Simulation summary

When the (0001) surface of Li2ZnSi in P6_3/mmc (12.2 Å film) is calculated with r2SCAN, the surface energy γ is 0.41 J m⁻².

We ran r²SCAN+rVV10 on Cs2RuO2Cl4 in I4/mmm and found that its calculated bandgap is 1.57 eV.

We ran HSE06 on Lu substituting for Y in YSc2AlC in P4/mmm (1 in 8) (remark: doubtful: the average over energy may be far from the value at the Fermi level itself, and can even change the other way) and found that its DOS within ~0.4 eV of E_F is 0.171 states/eV per atom.

When Au substituting for Pd (next to 7 Mg, 6 Pd and 1 Sn) in Mg5Pd6Sn in P2/m (1 in 12) is calculated with r2SCAN, the substitution energy is 0.32 eV.